{"compound": "a single Ir adatom on Au(111)", "method": "r²SCAN+rVV10", "remark": "functionals disagree on its spin", "shortest interatomic distance to Au at the top of the lowest hopping barrier [Å]": 2.53, "height above the topmost atom of the clean surface at the saddle point of the lowest-barrier hop [Å]": 1.74, "Bader charge at the saddle point of the lowest-barrier hop [e]": 0.03, "Hirshfeld spin moment (absolute value) of the diffusing adatom at the top of the lowest hopping barrier [μB]": 1.45}